{"formula": "Cu9 Ga5 Y3 Zn1", "sg": "R32", "case": "middle pair", "xc": "BEEF-vdW", "remark": "doubtful: it includes the strain energy of another functional's geometry", "E_int of the pair (< 0 for attraction) [eV]": 0.007}